According to r2SCAN meta-GGA, the (111) surface of Mg6Pt5H7 (C2/m) has a surface formation energy of 0.91 J/m2.
At the r2SCAN meta-GGA level, MgZr₄N₆ (C2/m) shows a V/N of 12.9 A^3/atom.
According to r2SCAN+rVV10, NaAg₃Ti₂Se₆ (P31m) has a ΔH_f of -0.80 eV per atom.
According to r2SCAN+rVV10, K2BaTe (I4/mmm) has a magnetic moment per atom of 0.00 μB per atom.
At the r2SCAN meta-GGA level, Ta₅Ir₃O (P6₃/mcm) shows a V/N of 15.2 A^3/atom.
At the r2SCAN, from the Fermi surface level, delta-WN (P-6m2) shows a mean free-carrier plasma frequency ω_pl of 8.55 eV.
At the phonons at Γ and the response to a field (r2SCAN+U) level, Cu₂Pd₂O₃ (I4₁/amd) (temperature: 900, bands: hse06, carriers: electrons, doping: 19) shows a static relative permittivity supplied to AMSET of 11.0 and an effective polar phonon frequency in energy units of 36 meV.
At the Boltzmann equation in PET-MAD, on a structure that the potential relaxed and DFT didn't level, tungsten diselenide (P6₃/mmc) (temperature: 300) shows an average lattice thermal conductivity at room temperature from the Boltzmann transport equation with a machine-learned potential of 39.82 W/m·K, an average isotopically pure lattice thermal conductivity at room temperature (BTE, machine-learning potential) of 43.34 W/m·K, a mean relative phonon linewidth at room temperature (BTE, machine-learning potential) of 0.29 %, a ratio of coherences' conductivity κ_C to total lattice thermal conductivity at room temperature (Boltzmann equation, machine-learned force field) of 0.04 %, a MLIP-BTE ratio of four-phonon to total scattering for heat-conducting modes at room temperature of 2.1 % and a Λ at κ_cum/κ_L = 0.5 (MLP-based phonon BTE, 300 K) of 159.4 nm. Measurements on WSe2 (phase not stated) find a thermal conductivity of 0.05 W/(m K) (along c, record low value, not typical of bulk crystal).